Computed values

We ran r2SCAN on InN2STi4 (space group P-6m2) and found that its ΔEf is -1.49 eV atom⁻¹.
When CaNp(PO4)2 (space group C2) is calculated with r2SCAN+U, the ΔEf is -3.08 eV atom⁻¹.
When Ca6GeSi2 (space group Immm) is calculated with r2SCAN, the ΔEf is -0.49 eV atom⁻¹.
When EuSi2 (europium disilicide) (space group I41/amd) is calculated with r2SCAN, the ΔEf is -0.57 eV atom⁻¹.